Calculated properties

When Ca2(Se2O5)(SeO3) (P-1) is calculated with hybrid DFT (HSE06), the computed smallest direct band-gap energy Eg,dir is 4.98 eV and the bandgap calculated with spin–orbit coupling (SOC) is 4.92 eV.

When SrHfPt2 (P4/mmm) is calculated with DFT (r2SCAN), the imaginary part of the dielectric constant due to interband transitions at 0.5 eV is 28, the imaginary part of the dielectric constant due to interband transitions at 0.75 eV is 47, the imaginary part of the dielectric constant due to interband transitions at 1 eV is 40, the imaginary part of the dielectric constant due to interband transitions at 1.25 eV is 17, the imaginary part of the dielectric constant due to interband transitions at 1.5 eV is 12 and the imaginary part of the dielectric constant due to interband transitions at 2 eV is 10.

In the lab, Mg2B2O5 (P21/c) shows a refractive index of 1.639 (suanite, at 589 nm, biaxial crystal). We ran r2SCAN shifted to the HSE06 gap on Mg2B2O5 (P21/c) and found that its static refractive index n(0) is 1.62, its ion-clamped dielectric constant is 2.61, its refractive index at 589 nm is 1.63, its Δn (long-wavelength limit) is 0.061, its double refraction for 589 nm light is 0.063 and its νd is 80.

We ran r2SCAN shifted to the HSE06 gap on Li4BaAs2 (R-3m) and found that its computed absorption edge offset above Eg is 0.82 eV, its direct-transition absorption onset at α = 10 × 10⁴ cm⁻¹ is 2.16 eV, its direct-transition absorption coefficient α(589 nm) is 4.2 per μm and its ideal solar conversion efficiency of a 0.5 micron thick PV cell without phonon-assisted absorption is 12.1 %.

We ran DFT (r2SCAN) on Sr2Pt5Ga4 (Fmmm) and found that its shear modulus is 51.8 GPa, its Young's modulus of elasticity is 134 GPa, its Poisson's ratio ν is 0.30, its ρ_calc is 11 g cm⁻³, its incompressibility K is 108 GPa and its universal anisotropic index is 0.28.

In the lab, MoO(PO4) (P4/n) shows a density of 4.06 g/cm³ (single crystal, directly measured density). We ran r2SCAN+U on MoO(PO4) (Fdd2) and found that its energy above the ground-state hull is 80 meV atom⁻¹ and its ρ_calc is 3.88 g cm⁻³.

When C18H8N4O2 (C2/m) is calculated with r2SCAN+rVV10 shifted to the HSE06 gap, the static refractive index n(0) is 2.03, the ion-clamped dielectric constant is 4.14, the refractive index at 589 nm is 2.16, the Δn (long-wavelength limit) is 0.885, the double refraction for 589 nm light is 1.080 and the νd is 9.7.

When PuHfF7 (P21) is calculated with r2SCAN+U, the Js is 0.39 T.

We ran r2SCAN+rVV10 on CsAsSe2 (Pbca) and found that its average Bader volume of Cs is 39.2 Å³, its average Bader volume of As is 23.3 Å³ and its average Bader volume of Se is 36.6 Å³.

When K2Mg(NH2)4 (P21/c) is calculated with DFT (r2SCAN), the average Bader volume of K is 20.5 Å³, the average Bader volume of Mg is 5.6 Å³, the average Bader volume of N is 20.4 Å³ and the average Bader volume of H is 4.7 Å³.

We ran DFT (r2SCAN) on BaPd2Zn5 (Immm) and found that its average Bader volume of Ba is 26.1 Å³, its average Bader volume of Pd is 21.7 Å³ and its average Bader volume of Zn is 17.1 Å³.

We ran r2SCAN+U+rVV10 on Rb3Mn2Br2Cl5 (I4/mmm) and found that its Br quadrupolar coupling constant CQ (absolute value) is 85.7 MHz and its position of the highest-frequency peak in the bromine NQR spectrum is 42.9 MHz.